NbTiSi4 [Amm2]
functional: SevenNet-l3i5 (machine-learned potential)
mean atomic volume: 14.8 Å3/atom

TiSiC2 [P3m1], P substituting for C (next to 1 Si and 3 Ti), under -1.5% of biaxial strain in the (0001) plane (on the ordered crystal's own axes), 1 in 16
functional: DFT-LDA
remark: doubtful: it includes the strain energy of another functional's geometry
substitution energy: 1.00 eV

V2MgO6 [C2/m], (110) surface, film thickness 9.8 Å
functional: GGA-PBE
electron affinity χ: 4.93 eV

Ag2S [Cmcm], neutral V(Ag) center (3-fold site), biaxially strained by -2.4% in the (001) plane, cell of 24 atoms
functional: GGA-PBEsol
mean radial displacement of the defect's first coordination shell (positive outward): -0.126 angstrom
largest host-atom relaxation distance: 0.706 angstrom

TiO2, (001) film, about 9 Å thick
functional: RPBE
electron affinity χ: 3.85 eV

AlGaIn3N5 [R3m], neutral V(N) center (site 3 of 5), 30-atom simulation cell
functional: GGA-PBE
mean radial displacement of the defect's first coordination shell (positive outward): 0.141 angstrom
largest host-atom relaxation distance: 0.261 angstrom

ordered MoSe1.75Te0.25 [P3m1], neutral V(Se) center (site 3 of 7), 36-site supercell, all Δμ = 0 relative to the elemental phases
functional: MACE-MPA-0+D3(BJ) (machine-learned potential)
energy of formation: 2.92 eV

V2CSi [R-3m], (11-20) surface, film thickness 4.3 Å
functional: PET-OMAD-S (machine-learned potential)
surface formation energy: 2.66 J/m^2